Calculated properties

| crystal | symmetry | case | functional | remark | result |
|---|---|---|---|---|---|
| aluminium (Al) | - | (111) thin film, ~9 Å thick, outermost Al replaced by In | PBEsol+SOC | doubtful | density of states within about 0.2 eV of the Fermi level 0.366 states/eV per atom |
| Pt₃Au₂Cu | C2/m | (100) facet, thickness t = 8.6 Å | DFT-PBE | - | work function 5.29 eV |
| TaNb2P3 | Cm | neutral Ta vacancy (site 1 of 2), 36-atom cell, from the pure elements | WC | doubtful: it includes the strain energy of another functional's geometry | defect formation energy 4.33 eV |
| AlGaO₃ | R3c | (112̄0) facet, thickness t = 9.7 Å | DFT-PBE | - | ionization potential 7.06 eV |